amorphous Al2O3, reaction Al-O + H2O → Al-OH + H-O of one molecule with one Al-O bond, at one 1.95 Å bond picked as typical, with the attacked Al bonded to 5 O, and the leaving O to 3 Al at angles of 98° and 121° to the bond, with the molecule beside it, before it reacts
functional: r2SCAN+rVV10
remark: a learned potential made the glass; other bonds change too
distance from the attacked Al to the leaving O: 2.36 Å
distance from the attacked Al to the molecule's O: 3.60 Å
distance from the molecule's O to the transferred H: 1.01 Å
distance from the leaving O to the transferred H: 2.39 Å

zinc-blende BP (F-43m), interstitial Cu, charge +1, no free-carrier scattering, 1e20 defects/cm³
functional: HSE06 (partly with r2SCAN force constants) + T-matrix and Boltzmann transport
remark: the same calculation in r2SCAN missed its lab check on dopants that give free carriers
mean phonon-defect scattering rate from the force-constant change alone (1.5 THz): 0.031 ns⁻¹
mean phonon-defect scattering rate from the force-constant change alone (2 THz): 0.10 ns⁻¹
mean phonon-defect scattering rate from the force-constant change alone (3 THz): 0.56 ns⁻¹
mean phonon-defect scattering rate from the force-constant change alone (4 THz): 2.0 ns⁻¹
mean phonon-defect scattering rate from the force-constant change alone (6 THz): 16 ns⁻¹
mean phonon-defect scattering rate from the force-constant change alone (8 THz): 45 ns⁻¹

Si–Si bond hydrolysis by liquid water at the (100)-like SiF2-Si edge site of the H-terminated Si10 cage cluster, 3 further explicit waters, in pure water, associative path
functional: r2SCAN-D4/SMD//B3LYP-D4
remark: this method missed its lab check
Gibbs energy of the product complex relative to the separated reactants (25 °C): -77.4 kJ/mol

amorphous-phase In2O3, In atom (bonded to 5 O; 2.23 Å from the defect) at an O vacancy (charge 0; the missing O was bonded to 4 In; nearest metals In at 1.6 Å, In at 1.8 Å, In at 2.2 Å, In at 2.5 Å and In at 3.6 Å)
functional: r2SCAN
remark: such values missed their lab check, which had only other elements; a learned potential made the glass
quadrupole coupling C_Q of ¹¹⁵In: -156 MHz
field-gradient asymmetry η: 0.20

Si–N bond-breaking reaction between HF and SiF3-N(SiH3)2 (silicon nitride in the cluster approximation) under aqueous conditions, 3 further explicit waters, etchant at 1 mol/L, associative path
functional: DLPNO-CCSD(T)/CBS//B3LYP-D4 plus ωB97M-V/SMD solvation
remark: this method missed its lab check
Gibbs energy of the reactant complex relative to the separated reactants (25 °C): 35.8 kJ/mol
Gibbs energy of the first transition state relative to the separated reactants (Si-F forms and 2 H transfers, 25 °C): 46.1 kJ/mol
Gibbs energy of the first intermediate relative to the separated reactants (adduct, 25 °C): 13.6 kJ/mol
Gibbs energy of the second transition state relative to the separated reactants (H transfer, 25 °C): 32.8 kJ/mol
Gibbs energy of the second intermediate relative to the separated reactants (adduct, 25 °C): 4.6 kJ/mol
Gibbs energy of the third transition state relative to the separated reactants (Si-O forms, 25 °C): 21.0 kJ/mol

breaking of the Ge-F bond on acid hydrolysis of the [GeF4-F]⁻ anion by H3O⁺ in water, 3 further explicit waters, etchant at 1 mol/L, associative path
functional: ωB97M-V/SMD//B3LYP-D4
remark: this method missed its lab check; the change with temperature is unreliable
Gibbs energy barrier at 80 °C (largest rise from the reactants or any minimum reached first): 68.5 kJ/mol
log10 of the Eyring rate per bond in s⁻¹ (80 °C, 1 mol/L of etchant): 2.7
Gibbs energy barrier at 160 °C (largest rise from the reactants or any minimum reached first): 84.8 kJ/mol
log10 of the Eyring rate per bond in s⁻¹ (160 °C, 1 mol/L of etchant): 2.7

reaction Ru(cymene)(tmm)(g) + 4 CH3CH(CH3)OH(g) → Ru(s) + 4 CH3C(CH3)O(g) + 7 C2H4(g), cymene: p-cymene, tmm: trimethylenemethane
functional: ωB97M-V with measured sublimation enthalpies
remark: this method missed its lab check
reaction enthalpy at 298 K: 4.01 eV

fcc-Cu STGB Σ11(113) (tilt axis [1-10])
functional: LAK + Landauer transport
remark: the same calculation in r2SCAN missed its lab check
specific resistance: 0.0670 fΩ m²
mean electron reflection probability: 7.05 %
Landauer conductance per area: 1.052 ×10¹⁵ S/m²

polar Pca2₁ phase of Hf0.5Zr0.5O2 with 18.8 cat.% In and compensating vacancies on 4.69% of O sites, stress-free, one quasi-random Hf13Zr13In6O61 cell, single domain, axis 1 the long one and 3 along the polarization as counted from fluorite
functional: HSE06
remark: not checked against measurements; the polar phase is strongly distorted; a more distorted form of the stress-free polar phase is lower
elastic constant C11: 334 GPa
elastic constant C22: 389 GPa
elastic constant C33: 374 GPa
elastic constant C23: 129 GPa
elastic constant C13: 98 GPa
elastic constant C12: 129 GPa

amorphous InGaZnO4 of low density (5.24 g/cm³), Ga atom (bonded to 4 O; 3.43 Å from the defect) at an O vacancy holding one H (charge +1; as H on metal; the missing O was bonded to 1 In, 1 Ga and 1 Zn; nearest metals Zn at 1.8 Å, In at 2.0 Å, Ga at 2.8 Å, Zn at 3.0 Å and Zn at 3.3 Å)
functional: r2SCAN
remark: such values missed their lab check; a learned potential made the glass; the structure isn't a minimum in HSE06
quadrupole coupling C_Q of ⁷¹Ga: -16.8 MHz
field-gradient asymmetry η: 0.29

dried amorphous SiO2, with strained, exposed Si and 1.4 free OH per nm², O atom (bonded to C and Al, and to Si of the surface) of intact adsorbed AlMe2(OiPr), coverage 0.69 per nm²
functional: HSE06 ΔSCF on r2SCAN+rVV10 geometries
remark: its lab check passed, but had no case like this; one small patch, and a learned potential made the glass; the surface is metastable, as it has a lower form; at best metastable, as a reacted form is lower
core-level O 1s binding energy (from the vacuum level of the adsorbate-free surface, calibrated to one measured line): 538.85 eV
core-level O 1s binding-energy shift (relative to the substrate's own line): 0.69 eV

amorphous gallium-zinc oxide (1:1 Ga:Zn), Zn atom (neighbours O at 1.88, 1.98, 1.99 and 2.05 Å; nearest metal Zn at 2.83 Å; 4.65 Å from the defect) at an O vacancy (charge +1; the missing O was bonded to 1 Ga and 3 Zn; nearest metals Zn at 1.6 Å, Zn at 1.7 Å, Zn at 2.4 Å, Ga at 3.1 Å and Ga at 3.3 Å)
functional: LAK on r2SCAN geometries
remark: not checked against measurements; a learned potential made the glass; the isotropic part lacks core polarization; this form is never the stable one in HSE06
isotropic ⁶⁷Zn hyperfine coupling: 9.7 MHz
principal ⁶⁷Zn hyperfine value (smallest in size): 9.0 MHz
principal ⁶⁷Zn hyperfine value (middle in size): 9.4 MHz
principal ⁶⁷Zn hyperfine value (largest in size): 10.6 MHz

the gas-phase dissociative electron attachment e⁻ + InClBr → InCl + Br⁻
functional: B2GP-PLYP-D3(BJ)//ωB97X-D3(BJ)
remark: not checked against measurements
thermochemical threshold energy at 0 K: -1.90 eV

MgO, P substitutional on O, charge +1, spin 1, about D3d symmetry, nucleus: O with 6 Mg at 2.09 to 2.12 Å, 3.04 Å from the atom with the most spin, mean of 6 alike
functional: HSE06
isotropic ¹⁷O hyperfine coupling a: -1.49 MHz
axial ¹⁷O hyperfine coupling b (A∥ = a + 2b): -1.56 MHz
quadrupole coupling eQVzz/h of ¹⁷O: -0.75 MHz
field-gradient asymmetry η: 0.66
net spin on the atom (in its Voronoi cell): 0.015 electrons
net p spin on the atom (in its PAW sphere): 0.013 electrons

fcc Rh(111) / L10 TiAl(101) junction, listed from the bottom up, matched at 13:6 surface cells, strained by up to 1%, each crystal's close-packed rows turned from the last one's by 16°
functional: PBEsol + Landauer transport
remark: the same calculation in r2SCAN missed its lab check on sharp joins of pure metals; an idealized interface; its magnetic state is unsure
specific resistance: 1.08 fΩ m²
mean electron reflection probability (incident from the lower Rh): 75.6 %
mean electron reflection probability (incident from the upper TiAl): 39.2 %
Landauer conductance per area: 0.5315 ×10¹⁵ S/m²

(0001)-oriented graphite, one impact of a neutral 5 eV Ar atom, incident at 60° from the normal, on a line that passes 1.38 Å from C at the top and 1.31 Å from C at the top, slab at 0 K, depths below the host's highest atom, negative above it
functional: r2SCAN molecular dynamics
remark: one trajectory, not a mean
depth of the projectile (at 1.3 fs): -3.42 Å
depth of the projectile (at 15.6 fs): -3.06 Å
depth of the projectile (at 28.6 fs): -2.76 Å
depth of the projectile (at 41.6 fs): -2.49 Å
depth of the projectile (at 57.2 fs): -2.29 Å
depth of the projectile (at 72.8 fs): -2.27 Å